Task: estimate the r2SCAN-D4//ωB97X-D3(BJ) result for the entrance-channel complex of the gas-phase VOCl<sub>3</sub> + AlH(CH<sub>3</sub>)<sub>2</sub> → VH(O)Cl<sub>2</sub> + Al(CH<sub>3</sub>)<sub>2</sub>Cl exchange reaction (singlet spin state) (remark: not checked against measurements).
Answer: H(298 K) − ΣH(free reactants, 298 K) -87.0 kJ mol⁻¹

Task: estimate the PBE0-D3(BJ)//ωB97X-D3(BJ) result for the reactant complex of the gas-phase protolysis BBr2OH + H2O → BBr(OH)2 + HBr (singlet) (remark: not checked against measurements).
Answer: H(298 K) − ΣH(free reactants, 298 K) -36.0 kJ mol⁻¹

Task: estimate the r2SCAN-D4//ωB97X-D3(BJ) result for an intermediate of the gas-phase ligand exchange Ta(CH3)2Br3 + Al(CH3)3 → Ta(CH3)3Br2 + Al(CH3)2Br (singlet, with both the old and the new bonds) (remark: not checked against measurements).
Answer: H(298 K) − ΣH(free reactants, 298 K) -25.9 kJ mol⁻¹

Q: What does ωB97M-V//ωB97X-D3(BJ) give for the entrance-channel complex of the gas-phase MoO(CH<sub>3</sub>)<sub>3</sub>Cl + Al(CH<sub>3</sub>)<sub>3</sub> → MoO(CH<sub>3</sub>)<sub>4</sub> + Al(CH<sub>3</sub>)<sub>2</sub>Cl exchange reaction (singlet spin state) (remark: not checked against measurements)?
A: The H(298 K) − ΣH(free reactants, 298 K) is -52.1 kJ mol⁻¹.

Task: estimate the ωB97M-V//ωB97X-D3(BJ) result for the Al(CH<sub>3</sub>)<sub>2</sub>Cl···CH<sub>3</sub>CH(CH<sub>3</sub>)OH reactant complex on the gas-phase protonolysis pathway to Al(CH<sub>3</sub>CH(CH<sub>3</sub>)O)(CH<sub>3</sub>)Cl + CH<sub>4</sub> (singlet spin state) (remark: not checked against measurements).
Answer: H(298 K) − ΣH(free reactants, 298 K) -104.1 kJ mol⁻¹

Task: estimate the PW6B95-D3(BJ)//ωB97X-D3(BJ) result for the product complex of the gas-phase ligand exchange Hf(CH3)F3 + Al(CH3)3 → Hf(CH3)2F2 + Al(CH3)2F (singlet) (remark: not checked against measurements).
Answer: H(298 K) − ΣH(free reactants, 298 K) -124.0 kJ mol⁻¹

Task: estimate the r2SCAN-D4//ωB97X-D3(BJ) result for the entrance-channel complex of the gas-phase SiCl<sub>2</sub>(CH<sub>3</sub>)<sub>2</sub> + Al(CH<sub>3</sub>)<sub>3</sub> → SiCl(CH<sub>3</sub>)<sub>3</sub> + Al(CH<sub>3</sub>)<sub>2</sub>Cl exchange reaction (singlet spin state) (remark: not checked against measurements).
Answer: H(298 K) − ΣH(free reactants, 298 K) -29.9 kJ mol⁻¹

Task: estimate the r2SCAN-D4//ωB97X-D3(BJ) result for the reactant complex of the gas-phase protolysis Al(CH3)2Cl + (CH3)2NNH2 → Al(CH3N(CH3)NH)(CH3)Cl + CH4 (singlet) (remark: not checked against measurements).
Answer: H(298 K) − ΣH(free reactants, 298 K) -133.6 kJ mol⁻¹

Q: What does r2SCAN-D4//ωB97X-D3(BJ) give for the product complex of the gas-phase ligand exchange Sn(N(CH3)2)4 + BH3 → SnH(N(CH3)2)3 + BH2N(CH3)2 (singlet spin state) (remark: not checked against measurements)?
A: The H(298 K) − ΣH(free reactants, 298 K) is -245.3 kJ mol⁻¹.

Task: estimate the PBE0-D3(BJ)//ωB97X-D3(BJ) result for the entrance-channel complex of the gas-phase Sc(C<sub>2</sub>H<sub>5</sub>)Br<sub>2</sub> + Zn(C<sub>2</sub>H<sub>5</sub>)<sub>2</sub> → Sc(C<sub>2</sub>H<sub>5</sub>)<sub>2</sub>Br + Zn(C<sub>2</sub>H<sub>5</sub>)Br exchange reaction (singlet spin state) (remark: not checked against measurements).
Answer: H(298 K) − ΣH(free reactants, 298 K) -129.0 kJ mol⁻¹

Task: estimate the ωB97M-V//ωB97X-D3(BJ) result for the reactant complex of the gas-phase ligand exchange Mo(CH2CHCH2)Cp(CO)2 + Al(C2H5)3 → Mo(C2H5)Cp(CO)2 + Al(CH2CHCH2)(C2H5)2 (singlet) (remark: not checked against measurements).
Answer: H(298 K) − ΣH(free reactants, 298 K) -36.0 kJ mol⁻¹

Q: What does r2SCAN-D4//ωB97X-D3(BJ) give for the reactant complex of the gas-phase abstraction Ru(C2H5)Cp(CO)2 + O → Ru(C2H4)Cp(CO)2 + OH (triplet) (remark: not checked against measurements)?
A: The H(298 K) − ΣH(free reactants, 298 K) is -56.9 kJ mol⁻¹.

Task: estimate the PBE0-D3(BJ)//ωB97X-D3(BJ) result for the product complex of the gas-phase ligand exchange Rh(EtCp)(cod) + AlH3 → RhH(cod) + AlH2(EtCp) (singlet; cod: 1,5-cyclooctadiene) (remark: not checked against measurements).
Answer: H(298 K) − ΣH(free reactants, 298 K) -100.6 kJ mol⁻¹

Q: What does PW6B95-D3(BJ)//ωB97X-D3(BJ) give for a gas-phase MoOCl<sub>3</sub> + SiF<sub>2</sub> → MoO(SiClF<sub>2</sub>)Cl<sub>2</sub> insertion intermediate (doublet (S = 1/2), with the breaking bond not yet broken and the forming bond already formed) (remark: not checked against measurements)?
A: The H(298 K) − ΣH(free reactants, 298 K) is -110.6 kJ mol⁻¹.

Task: estimate the ωB97M-V//ωB97X-D3(BJ) result for the reactant complex of the gas-phase abstraction Rh(MeCp)(chd) + Cl → Rh(cyclo[CH2CHCHCHCHCH])(MeCp) + HCl (doublet; chd: 1,3-cyclohexadiene) (remark: not checked against measurements).
Answer: H(298 K) − ΣH(free reactants, 298 K) -183.7 kJ mol⁻¹

Q: What does PBE0-D3(BJ)//ωB97X-D3(BJ) give for the pre-reactive complex for the oxidative addition reaction Pt(CH<sub>3</sub>)<sub>2</sub>(CO) + SiH<sub>2</sub>Cl<sub>2</sub> → PtH(SiHCl<sub>2</sub>)(CH<sub>3</sub>)<sub>2</sub>(CO) in the gas phase (singlet spin state) (remark: not checked against measurements)?
A: The H(298 K) − ΣH(free reactants, 298 K) is -49.1 kJ mol⁻¹.